Simulation summary

Ba2Sr2Sb2S [I4/mmm] by r²SCAN+rVV10 => electron DOS effective mass 0.36 mₑ, effective density of states in the conduction band at 300 K 5.4e+18 cm⁻³, energy separation between the two lowest conduction bands 0.58 eV, hole mass 0.69 mₑ, hole DOS mass m_dh 1.6 mₑ, effective density of states in the valence band at 300 K 5.2e+19 cm⁻³
C₁₈H₁₆FNO₂ [P2₁] by r²SCAN+rVV10 => electron DOS effective mass 15 mₑ, effective density of states in the conduction band at 300 K 1.5e+21 cm⁻³, energy separation between the two lowest conduction bands 0.00 eV, hole mass 19 mₑ, hole DOS mass m_dh 13 mₑ, effective density of states in the valence band at 300 K 1.1e+21 cm⁻³